First-principles data

* orthorhombic GaO in Immm, orthorhombic: r2SCAN with spin–orbit coupling SOC-induced valence-band spin splitting 0.00 meV, coefficient α of the SOC-induced valence-band spin splitting 0.00 eV Å, magnitude of the conduction-band spin splitting 0.00 meV, conduction-band spin-splitting constant α 0.00 eV Å
* PbInClF2 in P21/m: r2SCAN with spin–orbit coupling SOC-induced valence-band spin splitting 0.00 meV, coefficient α of the SOC-induced valence-band spin splitting 0.00 eV Å, magnitude of the conduction-band spin splitting 0.00 meV, conduction-band spin-splitting constant α 0.00 eV Å
* monoclinic Pb2Rb2SeTe2 in C2/m, monoclinic: r2SCAN with spin–orbit coupling SOC-induced valence-band spin splitting 0.00 meV, coefficient α of the SOC-induced valence-band spin splitting 0.00 eV Å, magnitude of the conduction-band spin splitting 0.00 meV, conduction-band spin-splitting constant α 0.00 eV Å
* Li4GaTaO6 in C2: r2SCAN with spin–orbit coupling SOC-induced valence-band spin splitting 17 meV, magnitude of the conduction-band spin splitting 5 meV, conduction-band spin-splitting constant α 0.16 eV Å